{"compound": "VZr2S4Te2", "space_group": "Cm, #8", "method": "r²SCAN+D3(BJ)", "magnetization M [Bohr magnetons per atom]": 0.15}
{"compound": "VW2S3Se3", "space_group": "Cm, #8", "system": "biaxially strained by +1.5% in the (100) plane", "method": "r²SCAN+D3(BJ)", "a-axis length [Å]": 15.45, "b lattice parameter [Å]": 3.292, "c-axis lattice parameter [Å]": 7.458, "crystallographic density D_x [g/cm^3]": 7.144, "mean nearest-neighbor separation [Å]": 2.421, "shortest W nearest-neighbour distance [Å]": 2.372}
{"compound": "Zr6FeCd5", "space_group": "Immm", "system": "at 4 GPa", "method": "r²SCAN+SOC", "electronic density of states near the Fermi level (within about 0.4 eV) [states/eV per atom]": 0.657}
{"compound": "Ru3V", "space_group": "Pm-3m, #221", "method": "HSE06", "remark": "doubtful: it includes the strain energy of another functional's geometry", "ΔE_f [eV per atom]": -0.10}
{"compound": "Pt3Ta4", "space_group": "P6/mmm, #191", "method": "v2-sregTM", "electronic density of states near the Fermi level (within about 0.2 eV) [states/eV per atom]": 0.592}
{"compound": "Nb2YKO6", "space_group": "I-42m, #121", "method": "r²SCAN", "atomic volume [Å³ per atom]": 12.6}
{"compound": "Ni2PdIrMn4", "space_group": "Cmmm, #65", "system": "P = 10 GPa", "method": "SCAN+rVV10", "magnetization M [Bohr magnetons per atom]": 1.77}
{"compound": "LiTaO2", "space_group": "P63/mmc", "method": "PBEsol", "atomic volume [Å³ per atom]": 9.4}
{"compound": "CdO", "space_group": "Fm-3m", "system": "+2% biaxial strain in the (110) plane", "method": "PET-MAD-S 1.6 (machine-learned potential)", "E(ε) − E(0) [meV per atom]": 7.011, "average in-plane stress (σ_xx + σ_yy)/2 (tensile > 0) [GPa]": 4.274}
{"compound": "MnPt4Co5", "space_group": "P4/m", "method": "SevenNet-0 (machine-learned potential)", "second-order elastic constant C44 [GPa]": 78.59, "VRH Poisson's ratio": 0.370, "speed of sound (longitudinal, polycrystalline) [km/s]": 4.270, "v_t (polycrystal) [km/s]": 1.937, "Θ_D (elastic) [K]": 276.6}
{"compound": "MoVCl6", "space_group": "R-3, #148", "method": "PBEsol", "electronic density of states near the Fermi level (within about 0.2 eV) [states/eV per atom]": 0.615, "spin polarization P close to the Fermi level [%]": 99.90, "highest spin moment of any atom [μB]": 2.066}
{"compound": "NaCl-type mercury(II) selenide", "system": "P = 3 GPa", "method": "HSE06", "electronic density of states near the Fermi level (within about 0.2 eV) [states/eV per atom]": 0.384, "average v_F [10⁵ m/s]": 6.935}